First-principles data

[r2SCAN+rVV10] a single Pd adatom at a B step (with a triangular microfacet) of Ag(111): closest Ag contact distance at the base of the step = 2.64 angstrom, Bader partial charge at the base of the step = -0.23 e, size of the Hirshfeld local spin moment at the step foot = 0.00 μ_B